Simulation summary

crystal	theory	remark	G_ads (harmonic), 10 Pa, 200 °C [eV]	G_ads (harmonic), 10 Pa, 300 °C [eV]	G_ads (harmonic), 10 Pa, 400 °C [eV]
CH3Br on Si-terminated h-MoSi2(10-11)	rev-vdW-DF2	this method missed its lab check on binding energies	0.64	0.84	1.04
HI* on Ru(0001)	rev-vdW-DF2	this method missed its lab check on binding energies; some starts fell apart, so it may be short-lived	0.27	0.48	0.69
SiO(ads) on TaSi2(10-12) with Si termination	rev-vdW-DF2	this method missed its lab check on binding energies	-1.45	-1.20	-0.95
Al(CH3)Cl2(ads) on RuAl(100) with Al termination	r2SCAN+rVV10//rev-vdW-DF2	the same calculation in rev-vdW-DF2 missed its lab check on binding energies	-0.94	-0.66	-0.39
atomic Cl adsorbed on Ru/Si-terminated CsCl-type RuSi(110)	rev-vdW-DF2	this method missed its lab check on binding energies	-2.09	-1.89	-1.69
MoO2I2 adsorbed on Si-terminated Mo5Si3(110)	r2SCAN+rVV10//rev-vdW-DF2	the same calculation in rev-vdW-DF2 missed its lab check on binding energies	-2.27	-1.97	-1.68
CH3NH2 adsorbed on Al/Sc-terminated Al3Sc(111)	rev-vdW-DF2	this method missed its lab check on binding energies	0.05	0.28	0.52
atomic I adsorbed on Si-terminated ZrSi2(021) (axes c < a < b)	r2SCAN+rVV10//rev-vdW-DF2	the same calculation in rev-vdW-DF2 missed its lab check on binding energies	-2.11	-1.90	-1.69
adsorbed HF on Ni/Si-terminated NiSi(111)	RPBE//rev-vdW-DF2	the same calculation in rev-vdW-DF2 missed its lab check on binding energies	0.87	1.06	1.24
HCHO adsorbed on Mo(321)	RPBE//rev-vdW-DF2	the same calculation in rev-vdW-DF2 missed its lab check on binding energies	-0.48	-0.22	0.03
c-C(CH2CH3)CH2CH2CH2CH on IrAl(110) with mixed Al/Ir termination	rev-vdW-DF2	this method missed its lab check on binding energies	0.15	0.44	0.72
CH3NNH* on Pt(111)	rev-vdW-DF2	this method missed its lab check on binding energies	-0.36	-0.09	0.16